Computed values

We ran PBEsol ΔSCF on r²SCAN+rVV10 geometries on a surface Mo atom (bonded to 10 Mo, and to S of the adsorbate; level with the adsorbate-free surface's top heavy atom; one of 2 alike) beside reacted MeSH (split into CH3S (on Mo) and H (on Mo)) on clean Mo(110) (coverage 0.89 per nm²) (remark: its lab check passed, but had no case like this; other products may be lower) and found that its Mo 3d5/2 binding energy (referenced to the Fermi level, calibrated to one measured line) is 227.71 eV and its Mo 3d5/2 binding energy shift relative to the substrate peak is -0.19 eV.

We ran RPBE on rescaled r²SCAN geometries on interstitial H in ZrSi2 in Cmcm (under 1 bar of H2, if no compound forms) (remark: not checked against measurements) and found that its common logarithm of the equilibrium H-to-host atom ratio in solid solution at 100 °C is -18.4, its common logarithm of the equilibrium H-to-host atom ratio in solid solution at 400 °C is -11.7 and its common logarithm of the equilibrium H-to-host atom ratio in solid solution at 800 °C is -8.5.

When N2H4* → 2 NH2* on acac-precovered Rh(111) (1.3 acac/nm²) (1.57 nm² cell, acac: acetylacetonate) is calculated with rev-vdW-DF2 (remark: this method missed its lab check on clean surfaces' barriers; any barrier to entering the layer is left out), the saddle-point energy with respect to the gaseous reactant is -1.29 eV.

We ran ωB97M-V//ωB97X-D3(BJ) on gaseous SiCl(NHMe) (name: chloro(methylamido)silicon) and found that its Si 3s AO contribution to the ionized MO (vertical ionization) is 37 %, its Si 3p AO contribution to the ionized MO (vertical ionization) is 30 %, its Cl 3p AO contribution to the ionized MO (vertical ionization) is 20 %, its N 2p AO contribution to the ionized MO (vertical ionization) is 5 % and its RMS radius of the vertically ionized orbital is 1.7 Å.

When a Si(Al)-V(O) pair in α-Al2O3 in #167 (charge 0, spin 1/2, about C1 symmetry, nucleus: O with 4 Al at 1.84 to 2.04 Å, 4.18 Å from the atom with the most spin) is calculated with r²SCAN on HSE06 geometries (remark: this charge is never the stable one), the eQV_zz/h at the ¹⁷O nucleus is 2.42 MHz and the net unpaired spin inside the atomic Voronoi polyhedron is 0.052 electrons.

When the initial uptake of bis(tert-butylimido)bis(dimethylamido)molybdenum after the inhibitor 3-hexyne (100 Pa; a full layer wherever it stays) on clean Mo(110) vs. amorphous SiO2 with 4.1 OH/nm² (precursor at 10 Pa) is calculated with transition-state theory on rev-vdW-DF2//r²SCAN+rVV10 (no better than guessing on published processes) (remark: this method missed its lab check on sticking probabilities; first steps on ideal surfaces, not a film's selectivity; one patch of a glass that a learned potential made; the slab has a lower form; this approach missed its lab check on selectivity; uptake on Mo(110) is rough; uptake on SiO2 may be too high), the log10 of the relative uptake rate on Mo(110) versus SiO2 at 150 °C is -50.5, the log10 of the relative uptake rate on Mo(110) versus SiO2 at 250 °C is -43.0 and the log10 of the relative uptake rate on Mo(110) versus SiO2 at 350 °C is -37.9.

When gaseous ReO3(OMe) (name: methoxotrioxorhenium) is calculated with ωB97M-V without VV10//ωB97X-D3(BJ) (remark: not checked against measurements), the mean static electronic polarisability is 9.34 Å³.

When Au(Ta) in Ta in #229 is calculated with r²SCAN + defect scattering theory, the residual resistivity per atomic percent in the dilute limit is 3.90 μΩ cm per at.%.